## the reaction Ru(Me-amd)* + H* → Ru* + HMe-amd* on Ru(10-11), HMe-amd: N,N'-dimethylacetamidine, Me-amd: N,N'-dimethylacetamidinate
optB88-vdW//rev-vdW-DF2 results
remark: the same calculation in rev-vdW-DF2 missed its lab check; the saddle is only one stage's, and another may be higher; DFT didn't follow the whole path
activation barrier from reactants adsorbed at infinite separation: 1.62 eV

## neutral H atom interacting with a neutral Br atom in vacuum, lowest electronic state found, head-on collision, by centre-of-mass energy
scalar-relativistic PBE0 results
remark: not checked against measurements
apsis of the collision at 1 eV: 1.002 Å
apsis of the collision at 3 eV: 0.951 Å
apsis of the collision at 10 eV: 0.838 Å
apsis of the collision at 30 eV: 0.679 Å
apsis of the collision at 100 eV: 0.4686 Å
apsis of the collision at 300 eV: 0.298 Å

## Rh(111): RhO(acac)* -> RhO* + acac*, acac: acetylacetonate
harmonic transition-state theory on RPBE//rev-vdW-DF2 results
remark: DFT didn't follow the whole path
log10 of the forward rate constant in s⁻¹ at 200 °C: -1.7
log10 of the forward rate constant in s⁻¹ at 300 °C: 1.0
log10 of the forward rate constant in s⁻¹ at 400 °C: 2.9
log10 of the reverse rate coefficient in s⁻¹ per surface site at 300 °C, for unit coverages of the reacting species: 9.9

## orthorhombic Pd2LuSi in Pnma, No. 62, r2SCAN structure, axes c < b < a
LAK + Boltzmann transport with a constant relaxation time results
remark: the same calculation in r2SCAN missed its lab check on Hall coefficients for a constant mean free path; so anisotropic that a polycrystal's value can lie far from the mean
low-field Hall coefficient R0 for H ∥ a at T = 295 K: -10.5 ×10⁻¹⁰ m³/C
low-field ordinary Hall constant at 295 K for a field applied along the b direction (positive if hole-like): -2.84 ×10⁻¹⁰ m³/C
low-field ordinary Hall coeff. (295 K, B ∥ c, n-type negative): -4.42 ×10⁻¹⁰ m³/C
ordinary RH at 295 K (low-field limit, directional average, negative if electron-like): -5.91 ×10⁻¹⁰ m³/C

## clean (110) surface of tungsten, reaction Hf(NEtMe)4 → C12H31HfN4* + H* (by C-H scission; Hf(NEtMe)4 = tetrakis(ethylmethylamido)hafnium) at a full inhibitor layer of butylphosphonic acid (bound by BuPO3H2 → PC4H10O3* + ½ H2; 5.4 per nm²), less one molecule per cell,, 1.48 nm² cell, gas at 10 Pa
transition-state theory on optB88-vdW//r²SCAN+rVV10 results
remark: not checked against measurements; a higher saddle may lie on the way; an unconfirmed saddle; assumes that the H is carried off; the reference layer relaxed to a lower form; with estimated vibrations
common logarithm of the net per-site reaction rate in s⁻¹ at 150 °C, competition from other reactions ignored: -27.1
common logarithm of the net per-site reaction rate in s⁻¹ at 250 °C, competition from other reactions ignored: -23.3
common logarithm of the net per-site reaction rate in s⁻¹ at 350 °C, competition from other reactions ignored: -20.7

## amorphous ternary oxide containing indium and zinc in a mole ratio of 1 to 5, O atom (bonded to 2 In and 3 Zn; 3.31 Å from the defect) at an O vacancy (charge 0; the missing O was bonded to 1 In and 3 Zn; nearest metals Zn at 1.7 Å, Zn at 1.8 Å, Zn at 2.1 Å, In at 2.2 Å and Zn at 2.9 Å)
r²SCAN results
remark: not checked against measurements; a learned potential made the glass; it may ionize in a larger cell; with the core hole its sign may differ
O 1s XPS binding energy shift (initial-state approximation) referenced to the mean of all O sites in the defect-free film: 0.42 eV
O 1s binding energy shift in the initial-state approximation, relative to the same atom without the defect: 0.19 eV

## cuprite Cu2O, Ru replacing Cu, in the growth that favours it most, with chemical potentials relative to the elements of -0.45 eV for Ru and 0 eV for Cu
r²SCAN with HSE06 band edges results
remark: not checked against measurements
formation energy (charge +1, Fermi level at VBM): 1.35 eV
formation energy (charge 0, Fermi level at VBM): 2.35 eV
formation energy (charge -1, Fermi level at VBM): 4.09 eV
formation energy ΔEf with the Fermi level at the center of the bandgap: 2.35 eV

## SiH3Cl adsorbed on the (110) facet of Mo3Si with Si as the terminating layer
RPBE//rev-vdW-DF2 results
remark: the same calculation in rev-vdW-DF2 missed its lab check
surface binding energy of the adsorbate, Eb (negative if bound): -0.90 eV
formation energy w.r.t. SiH4(g) + HCl(g) + H2(g): -1.58 eV

## amorphous Al2O3 with 7.2 OH/nm², reaction O-[C3H9Si]* + AlMe3 → O-AlMe2* + [C3H9Si]Me (AlMe3 = trimethylaluminium) at a full inhibitor layer of (dimethylamino)trimethylsilane (bound by SiMe3(NMe2) + H* → SiC3H9* + C2H7N; 2.7 per nm²), less one molecule per cell,, 1.11 nm² cell, gas at 10 Pa
transition-state theory on ωB97M-V//r²SCAN+rVV10 results
remark: not checked against measurements; from a constrained structure, not a true saddle; one patch of a glass that a learned potential made; the slab has a lower form; with estimated vibrations
base-10 logarithm of the unimolecular rate constant from the adsorbed state in s⁻¹ at 250 °C: -6.0

## substitutional Cl on the Si site at the Si-terminated CoSi2(111)/N-terminated WC-type TaN(0001) coincidence interface, substituting for Si 2.3 Å from the interface plane, one solute atom per 0.86 nm², matched at 7:12 surface cells, rotated by 10.9°, TaN strained by -2.2% and -2.2%
r²SCAN results
remark: not checked against measurements; an idealized interface, with no sites tried inside the TaN; a lower structure may exist; the clean interface may be only metastable
segregation energy relative to a substitutional site in bulk CoSi2 (negative = favorable segregation): -0.59 eV

## wurtzite AlN, C replacing N adjacent to Si replacing Al, charge 0, atom: Al with 3 N at 1.90 to 1.91 Å and 1 C at 1.93 Å, 1.9 Å from the defect
PBEsol ΔSCF on r²SCAN geometries results
remark: such values missed their lab check, which had only other elements
Al 2p BE shift vs. pristine crystal: -0.56 eV

## amorphous ternary oxide containing gallium and zinc in a mole ratio of 5 to 1, O atom (of a hydroxyl; neighbours Ga at 1.82 Å (which has 4 O), Ga at 1.97 Å (6 O); H at 0.979 Å; 0.98 Å from the defect) at interstitial H (charge +1; as a hydroxyl; nearest metals Ga at 2.3 Å, Ga at 2.4 Å, Ga at 2.5 Å, Ga at 2.5 Å and Ga at 3.1 Å)
HSE06 ΔSCF on r²SCAN geometries results
remark: a learned potential made the glass; without the cell's charged background, about 0.2 eV higher per unit of positive charge
O 1s BE shift vs. mean O BE of the defect-free film: 1.20 eV

## short-circuited IrAl/BaTiO3/IrAl (001) heterostructure with Ir-terminated IrAl and with BaTiO3 in the tetragonal P4mm phase, 17 cation planes thick, ending in BaO, CsCl-type IrAl strained to fit the film, abrupt single-domain model
r²SCAN+rVV10 results
remark: not checked against measurements; the electrode is strained by up to 6.2%
strain normal to the interface at the film's mid-thickness, taking bulk with the same in-plane lattice as zero: 0.8 %

## hydroxyl-terminated monoclinic HfO2(-111) with 2.3 terminal and 2.3 bridged OH per nm², band of the O-H stretch of weakly hydrogen-bonded OH bonded to Hf (the higher in wavenumber of 2 such; one mode per cell) at the reacting site after the step O-H* + HfI4 → O-HfI3* + HI, 1.3 nm² cell
r²SCAN+rVV10 results
remark: the product may have lower forms
average length of the bonds undergoing the stretching vibration: 0.964 Å
Cartesian interatomic force constant along the bond: 48.1 eV/Å²
H···I H-bond distance: 2.76 Å

## neutral Ti atom interacting with a neutral Zn atom in vacuum, lowest electronic state found, relative to the separate atoms
scalar-relativistic r²SCAN results
remark: not checked against measurements; r2SCAN's free Ti atom has a configuration that isn't the lowest in CCSD(T)
interatomic potential at 0.9 Å: 133.2 eV
interatomic potential at 1 Å: 85.25 eV
interatomic potential at 1.1 Å: 54.89 eV
interatomic potential at 1.2 Å: 35.81 eV
interatomic potential at 1.3 Å: 23.84 eV
interatomic potential at 1.4 Å: 15.93 eV

## decomposition of adsorbed Mo(CO)3 to adsorbed Mo(CO)2 and CO over the Mo/N-terminated (001) surface of β-Mo2N
r²SCAN+rVV10//rev-vdW-DF2 results
remark: this method puts whole depositions too far uphill; the surface itself rearranges
reaction energy with each species adsorbed separately: -0.62 eV

## amorphous SiO2 with 4.1 OH/nm², reaction [C2H3O2]* + Hf(NMe2)4 → NMe2* + [C2H3O2]Hf(NMe2)3 (Hf(NMe2)4 = tetrakis(dimethylamido)hafnium) at a full inhibitor layer of acetic acid (bound by AcOH + OH* → C2H3O2* + H2O; 3.4 per nm²), less one molecule per cell,, 1.45 nm² cell
optB88-vdW//r²SCAN+rVV10 results
remark: not checked against measurements; an unconfirmed saddle; one patch of a glass that a learned potential made; the slab has a lower form
saddle-point energy relative to the isolated reactants: -0.83 eV
energy barrier with respect to the adsorbed state: 0.35 eV

## Co (single atom) / free-standing pristine 1L 1T-HfSe2, where it lands
r²SCAN+rVV10 results
remark: this method missed its lab check
out-of-plane distance from the center plane of the sheet: 1.91 Å

## gaseous Al(OAc)2⁺, singlet, cation of: bis(acetato)aluminium
ωB97X-D3(BJ) results
Al–O interatomic distance (central atom to ligand): 1.812 Å
minimum O-Al-O angle: 73 deg
largest ∠O–Al–O: 130 deg

## an isolated pair of neutral Ge and Tl atoms, lowest electronic state found, relative to the separate atoms
scalar-relativistic LDA results
remark: not checked against measurements
interatomic potential at 0.35 Å: 8928.9 eV
interatomic potential at 0.4 Å: 6148.5 eV
interatomic potential at 0.45 Å: 4346.4 eV
interatomic potential at 0.5 Å: 3103.4 eV
interatomic potential at 0.6 Å: 1636.5 eV
interatomic potential at 0.7 Å: 929.0 eV

## one Sb atom replacing one Al atom 4.7 Å under the Al-terminated (001) face of theta-phase CuAl2
rev-vdW-DF2 results
signed vertical distance of Sb above the clean slab's top atoms: -4.64 Å
displacement Δr of Sb from its nominal lattice site: 0.13 Å
closest antimony–copper contact distance: 2.67 Å
closest antimony–aluminum contact distance: 2.76 Å
q_Bader(Sb): -0.51 e
max. host atom displacement: 0.18 Å

## 3C-SiC, Au interstitial, in the lowest form on its migration path
HSE06 results
remark: not checked against measurements
charge-state +1 relaxation volume, Fermi level pinned to the valence band edge: 17.2 Å^3
relaxation volume at charge +1, Fermi level at the bottom of the conduction band: 16.8 Å^3

## gas-phase reaction IrF3 → IrF2 + F
a collision-limit estimate on ωB97M(2)//PBE0-D3(BJ) with Lindemann falloff results
remark: not checked against measurements
log10(k_max / s⁻¹) at 300 °C in 100 Pa N2, with k_max an upper bound on the rate constant: -14.6

## single Cl-for-O substitution in an amorphous oxide with cation composition In:Ga:Zn = 1:3:2, at an O site originally bonded to Ga at 1.82 Å, Ga at 1.88 Å, Zn at 1.94 Å
HISS results
remark: a learned potential made the glass; not checked against measurements; one site in one model
reaction energy for filling the oxygen vacancy with ½Cl2 (charge state 0 → +1, Fermi level at the CBM, negative if favorable): -1.10 eV
reaction energy for filling the oxygen vacancy with ½Cl2 (charge state +2 → +1, Fermi level at the CBM, negative if favorable): -3.37 eV

## first transition state in the aqueous cleavage of the Al-N bond of [Al(OH)3-NH2]⁻ (a cluster model of AlN in an alkali) by HF2⁻, 3 further explicit waters, etchant at 1 mol/L, a path on which the metal first binds the new group; at this point: Al-F forms
B3LYP-D4/C-PCM results
remark: continuum solvation is poor at so high a charge
Al-N bond distance (bond to the leaving group): 1.975 Å
imaginary frequency (absolute value): 113 1/cm
length of the partially formed Al-F bond: 2.747 Å
entering group–reaction centre–leaving group angle: 169 deg

## O-covered Mo(110) (0.50 ML, threefold sites, 2×1), Zr atom (bonded to 4 N, and to 2 O of the surface) of intact adsorbed Zr(NMe2)4, coverage 0.89 per nm²
PBEsol ΔSCF on r²SCAN+rVV10 geometries results
remark: its lab check passed, but had no case like this; partly dissociated, with a bond stretched by over 18%; its calibration, in a metal, may not carry over; less sure for a transition metal in a compound
Fermi-referenced Zr 3d5/2 XPS binding energy calibrated to a single measured peak: 180.50 eV

## SrTiO3–BaTiO3 perovskite superlattice with (111) orientation, 3 and 1 cation planes in turn, stress-free, space group Cm, pseudocubic axes a ≤ b ≤ c
PBEsol results
remark: not checked against measurements; its symmetry isn't settled
lattice constant a: 3.916 Å
cell length b: 3.918 Å
c-axis length: 3.920 Å
V_cell/Z: 60.15 Å^3
mean metal–anion–metal bridging angle between octahedra: 174.7 deg
maximum deviation of the cell angles from 90°: 0.1 deg

## (0001) surface of rhenium carrying 1.0 F per nm² on the terrace, etch step *ReO3 + *F → ReO3F(g) (the Re is an adatom, and takes F from the terrace), 1.05 nm² cell
transition-state theory on RPBE//r²SCAN+rVV10 results
remark: not checked against measurements; the products lie above the transition state
log10 of the barrier-crossing rate constant in s⁻¹ at 25 °C: 1.4
log10 of the barrier-crossing rate constant in s⁻¹ at 250 °C: 6.4
log10 of the barrier-crossing rate constant in s⁻¹ at 600 °C: 9.1

## Ca and Hf co-doped wurtzite GaN (4.17% and 4.17% of cation sites, respectively), stress-free, one quasi-random Ga44Ca2Hf2N48 cell, single domain
LDA results
remark: not checked against measurements
C11: 331 GPa
C12: 138 GPa
C13: 110 GPa
C33: 346 GPa
C44: 86 GPa

## bare RuAl(110), Ge atom (in ClGe; bonded to Cl, and to 2 Ru of the surface) of reacted GeCl4 (split into ClGe (on Ru) and 3 × Cl (on Al and Ru)), coverage 1.00 per nm²
r²SCAN on r²SCAN+rVV10 geometries results
remark: other products may be lower
ground-state partial charge on Ge from Bader analysis: 0.51 e
QTAIM charge of Ge in the presence of the core hole, including the hole's charge: 0.26 e
increase in the adsorbate's Bader electron population with the core hole (an overestimate of the charge transfer): 1.20

## WCl5(OH2)(g) dissociating to WCl5(g) and H2O(g)
r²SCAN-D4//ωB97X-D3(BJ) results
remark: not checked against measurements
energy required to break the bond at T = 0 K: 0.63 eV

## gaseous BBr2(SH), name: dibromo(sulfanyl)borane
r²SCAN-D4//ωB97X-D3(BJ) results
remark: not checked against measurements
vertical IP: 10.06 eV
AIE: 9.80 eV
EA_ad: 0.68 eV
VDE of the anion: 1.99 eV